Q: What does r2SCAN+rVV10 give for tetragonal K$_{2}$ZnGeTe$_{4}$ in I$\bar{4}$2m, #121?
A: The K 3p orbital occupancy per atom is 6.0, the VBM-referenced center of mass of the occupied K 3p partial DOS is -13.91 eV, the Zn 3d orbital occupancy per atom is 10, the VBM-referenced center of mass of the occupied Zn 3d partial DOS is -6.50 eV, the Ge 4s orbital occupancy per atom is 1.4 and the VBM-referenced center of mass of the occupied Ge 4s partial DOS is -8.95 eV.

Q: What does r²SCAN give for monoclinic La$_{2}$Zr$_{3}$Si$_{4}$ in P2$_{1}$/c, #14?
A: The Si 3p orbital occupancy per atom is 3.0 and the occupied Si 3p band centre relative to E$_{F}$ is -2.38 eV.

Q: What does r²SCAN give for tetragonal Y$_{2}$ScAlC in P4/mmm, #123?
A: The C 2p orbital occupancy per atom is 3.4 and the occupied C 2p band centre relative to E$_{F}$ is -2.04 eV.

Q: What does r²SCAN give for SrAg6Zn2 in P4/mmm?
A: The Ag 4d orbital occupancy per atom is 9.9, the occupied Ag 4d band centre relative to E$_{F}$ is -4.84 eV, the Zn 3d orbital occupancy per atom is 10 and the occupied Zn 3d band centre relative to E$_{F}$ is -7.51 eV.